Task: estimate the HSE06+D3(BJ) result for InBi3S6 (space group R3m).
Answer: C13 24.54 GPa, C33 48.42 GPa, C44 19.14 GPa and Poisson's ratio (Voigt–Reuss–Hill average) 0.298